{"compound": "tetragonal Au6AgIn2 intermetallic", "space_group": "P4_2/mnm", "system": "(100) slab, 13.3 Å slab", "method": "PBEsol", "work function φ [eV]": 4.6}